DFT results

r2SCAN gives an In atom (bonded to 6 O; 3.16 Å from the defect) at an O vacancy (charge 0; the missing O was bonded to 1 Ga and 3 Zn; nearest metals Zn at 1.6 Å, Ga at 1.7 Å, Zn at 2.3 Å, Zn at 2.5 Å and In at 3.2 Å) in amorphous In-Ga-Zn oxide (In:Ga:Zn = 3:2:1) (remark: not checked against measurements; a learned potential made the glass; with the core hole its sign may differ) an initial-state ΔBE(In 1s) vs. the In mean in the defect-free film of 0.00 eV and an initial-state ΔBE(In 1s) vs. the same atom without the defect of -0.02 eV.

rev-vdW-DF2//r2SCAN+rVV10 gives the reaction GaCH3(g) + H* → GaH(CH3)* (insertion in a surface bond) at a surface Ge atom on H-covered Ge(001)-2×1 (2.56 nm² cell) (remark: not checked against measurements; a lower path may exist) a ΔE‡ (from the adsorbed state) of 0.59 eV, a saddle-point energy relative to the separated reactants of 0.06 eV and a reverse barrier of 1.27 eV.